Crystal  Symmetry  System  Functional  Remark  Result
CsCl-type OsZr  -  r2SCAN structure  LAK + Boltzmann transport with a constant relaxation time  the same calculation in r2SCAN missed its lab check on Hall coefficients for a constant mean free path  ordinary weak-field Hall coefficient at 295 K (negative if electron-like) 5.82 ×10⁻¹⁰ m³/C
AlC3Y3  Pmma, no. 51  r2SCAN structure, axes b < a < c  HSE06 + Boltzmann transport with a constant relaxation time  the same calculation in r2SCAN missed its lab check on Hall coefficients for a constant mean free path; without dispersion, so weakly bound layers or chains may lie too far apart; the mean Hall coefficient's sign depends on the scattering that is assumed; so anisotropic that a polycrystal's value can lie far from the mean  ordinary weak-field Hall coefficient at 295 K (negative if electron-like) (field along a) 0.835 ×10⁻¹⁰ m³/C; ordinary weak-field Hall coefficient at 295 K (negative if electron-like) (field along b) -3.66 ×10⁻¹⁰ m³/C; ordinary weak-field Hall coefficient at 295 K (negative if electron-like) (field along c) 0.158 ×10⁻¹⁰ m³/C; ordinary weak-field Hall coefficient at 295 K (negative if electron-like) (averaged over directions) -0.888 ×10⁻¹⁰ m³/C